Computed values

a-HfO2, initially bare, after adding HCl at 5.0 nm⁻², recoil ejection of HfCl3 from the surface, HfCl3 kicked as a unit along the outward surface normal, shared ligands included, bound by 3 Hf-O and 2 Cl-Hf bonds, Hf 2.27 Å below the topmost atom, 1.19 nm² supercell, T = 0 K by RPBE on r2SCAN geometries (remark: not checked against measurements; a learned potential made the glass) -> energy to remove a neutral HfCl3 fragment to infinity without any relaxation 10.63 eV